First-principles data

| Compound | Space group | Case | Method | Remark | Result |
|---|---|---|---|---|---|
| Rh<sub>5</sub>TiZn<sub>2</sub> | I4/mmm | (100) surface plane, 5.9 Å film | HSE12 | - | DOS near E<sub>F</sub> (about ±0.2 eV) 0.604 states/eV per atom |
| SrAl | - | (10-10) film, about 12 Å thick | DFT-r2SCAN | - | DOS near E<sub>F</sub> (about ±0.2 eV) 0.793 states/eV per atom |
| C<sub>2</sub>OTi<sub>3</sub> | C2/m | (010) surface plane, 9.1 Å film | DFT (LDA) | - | DOS near E<sub>F</sub> (about ±0.2 eV) 0.505 states/eV per atom |
| AlW<sub>2</sub> | - | (11-20)-oriented film, about 13 Å thick ({110} on the underlying cubic axes), with Ge for the outermost Al | SG4 | - | DOS near E<sub>F</sub> (about ±0.2 eV) 0.527 states/eV per atom |
| HfPtAl | P-62m | (10-10) surface, 12.3 Å film | DFT (LDA) | - | DOS near E<sub>F</sub> (about ±0.2 eV) 0.544 states/eV per atom |
| Mo<sub>4</sub>Nb<sub>3</sub>W<sub>4</sub> | - | (100)-oriented film, about 14 Å thick (on the ordered crystal's own axes) | DFT-r2SCAN | - | DOS near E<sub>F</sub> (about ±0.2 eV) 0.544 states/eV per atom |
| IrPt2S6 | C2/m | sheet, 2 layers | rVV10 | - | DOS near E<sub>F</sub> (about ±0.2 eV) 0.509 states/eV per atom |
| Sc6MnAs2 | P-62m | - | DFT-PBEsol | - | DOS near E<sub>F</sub> (about ±0.2 eV) 0.743 states/eV per atom; arithmetic mean of the Voigt and Reuss shear moduli 53.34 GPa; Young's modulus E in the Hill approximation 133.4 GPa; elastic modulus C<sub>11</sub> 156.2 GPa; elastic modulus C<sub>12</sub> 65.05 GPa; elastic modulus C<sub>13</sub> 57.34 GPa |
| Co<sub>2</sub>FeRh | I-4m2 | - | DFT-HSE06 | - | DOS near E<sub>F</sub> (about ±0.2 eV) 0.348 states/eV per atom; near-E<sub>F</sub> spin polarization -41.09 %; largest single-site spin moment (m<sub>max</sub>) 3.406 μB |
| HfTiMo2N4 | C2/m | - | OFR2 | - | DOS near E<sub>F</sub> (about ±0.2 eV) 0.425 states/eV per atom |
| CuGeSiTi | P4/nmm | (101) surface plane, 10.0 Å film | DFT-r2SCAN | - | DOS near E<sub>F</sub> (about ±0.2 eV) 0.582 states/eV per atom |
| Al<sub>3</sub>IrMg<sub>2</sub> | P6<sub>3</sub>/mmc | (10-10) surface plane, 9.1 Å film | MS-PBEl | - | DOS near E<sub>F</sub> (about ±0.2 eV) 0.417 states/eV per atom |
| Mg<sub>2</sub>Pd<sub>4</sub>Sn<sub>3</sub> | - | (001)-oriented film, about 9 Å thick ({0001} on the underlying hexagonal axes), with Pb for the outermost Sn | DFT-PBEsol | - | DOS near E<sub>F</sub> (about ±0.2 eV) 0.410 states/eV per atom |
| ZrTiN | Pmmn | - | DFT-PBEsol | - | DOS near E<sub>F</sub> (about ±0.2 eV) 0.758 states/eV per atom |
| Al<sub>2</sub>Au<sub>5</sub>Zn<sub>2</sub> | C2/m | - | vdW-DF2 | - | DOS near E<sub>F</sub> (about ±0.2 eV) 0.259 states/eV per atom |
| AgAl<sub>5</sub>Ni<sub>4</sub> | P4/mmm | (110) surface plane, 4.1 Å film | HSE03 | doubtful | DOS near E<sub>F</sub> (about ±0.2 eV) 0.456 states/eV per atom |
| Ir<sub>2</sub>Ti | Cmmm | (010) surface plane, 5.9 Å film | optB88-vdW | - | DOS near E<sub>F</sub> (about ±0.2 eV) 1.064 states/eV per atom |
| Mg6RhAg2 | P-3m1 | - | BEEF-vdW | - | DOS near E<sub>F</sub> (about ±0.2 eV) 0.382 states/eV per atom |
| Ni<sub>2</sub>W | Immm | - | HISS | - | DOS near E<sub>F</sub> (about ±0.2 eV) 0.367 states/eV per atom; Fermi-surface average of v<sub>F</sub> 6.688 10⁵ m/s |
| HfN<sub>5</sub>Ti<sub>4</sub> | I4/mmm | - | DFT-r2SCAN | - | DOS near E<sub>F</sub> (about ±0.2 eV) 0.411 states/eV per atom |
| BLaNRh | P4/nmm | (001) surface plane, 7.5 Å film | DFT-HSE06 | - | DOS near E<sub>F</sub> (about ±0.2 eV) 0.253 states/eV per atom |
| HoPtSi | Pnma | (100) surface plane, 3.5 Å film | DFT-PBEsol | - | DOS near E<sub>F</sub> (about ±0.2 eV) 1.581 states/eV per atom; near-E<sub>F</sub> spin polarization -57.51 %; largest single-site spin moment (m<sub>max</sub>) 3.515 μB |
| AuAsTe | C2/m | (001) surface, 13.1 Å film | DFT-PBEsol | - | DOS near E<sub>F</sub> (about ±0.2 eV) 0.361 states/eV per atom |
| α-IrV | Cmmm | (100) surface plane, 8.6 Å film | DFT-r2SCAN | - | DOS near E<sub>F</sub> (about ±0.2 eV) 1.109 states/eV per atom |